Q: What does r2SCAN+rVV10 with HSE06 band edges give for Cl on S's site in CsSCN in Pnma?
A: The transition level above valence band (+1/-1) is 1.62 eV and the transition level below conduction band (+1/-1) is 3.83 eV.

Task: estimate the r2SCAN with HSE06 band edges result for C on P's site in PtSi3P2 in P1 (site 1a at 0.94 0.56 0.6).
Answer: transition level above valence band (0/-1) 0.01 eV and transition level below conduction band (0/-1) 1.00 eV

Q: What does hybrid DFT (HSE06) give for a vacancy on the beryllium sublattice in BeS in R3m (site 3a at 0 0 0.68) (remark: further charges may be stable)?
A: The transition level above valence band (-1/-2) is 1.41 eV and the transition level below conduction band (-1/-2) is 2.69 eV.

Task: estimate the r2SCAN with HSE06 band edges result for a vacancy on the oxygen sublattice in tetragonal WMgSr2O6 (site 8h at 0.22 0.29 0) (remark: further charges may be stable).
Answer: transition level above valence band (+2/+1) 3.46 eV, transition level below conduction band (+2/+1) 1.00 eV, transition level above valence band (+1/0) 3.93 eV and transition level below conduction band (+1/0) 0.53 eV

Q: What does hybrid DFT (HSE06) give for Sn on In's site in LiInMo3O8 in P3m1 (remark: further charges may be stable)?
A: The transition level above valence band (+1/0) is 2.24 eV and the transition level below conduction band (+1/0) is 0.44 eV.

Task: estimate the r2SCAN+rVV10 with HSE06 band edges result for Ni on Zn's site in Zn2TeSe in I-42d.
Answer: transition level above valence band (+1/0) 0.13 eV, transition level below conduction band (+1/0) 2.15 eV, transition level above valence band (0/-1) 1.42 eV and transition level below conduction band (0/-1) 0.86 eV

Q: What does hybrid DFT (HSE06) give for a nitrogen atom occupying an oxygen lattice site in Ca2BiO6As in Cmc2_1 (site 4a at 0 0.18 0.76)?
A: The transition level above valence band (+1/0) is 0.53 eV, the transition level below conduction band (+1/0) is 4.00 eV, the transition level above valence band (0/-1) is 1.51 eV and the transition level below conduction band (0/-1) is 3.02 eV.

Q: What does r2SCAN+rVV10 with HSE06 band edges give for a vacancy on the gallium sublattice in GaInAg2Te4 in I-4 (remark: further charges may be stable)?
A: The transition level above valence band (0/-1) is 0.07 eV, the transition level below conduction band (0/-1) is 1.06 eV, the transition level above valence band (-1/-3) is 0.70 eV and the transition level below conduction band (-1/-3) is 0.43 eV.